Computed values

Q: What does vdW-DF-cx give for the lanthanum nickel aluminum silicide La2Ni4AlSi3 (space group P-4m2, #115)?
A: The E_f is -0.75 eV per atom.